Formula	Space group	System	Method	Index of refraction at λ = 800 nm (if hν is below the direct bandgap)	Δn at 800 nm (for hν < direct E_g)
Ag5Au3S4	No. 166	gap: HSE06, wavelength: 800, thickness: 500	r2SCAN with independent particles and HSE06's gap, at 800 nm	3.12	0.000
CuAlTe2	I-42d	gap: HSE06, wavelength: 800, thickness: 500	r2SCAN with independent particles and HSE06's gap, at 800 nm	2.98	0.007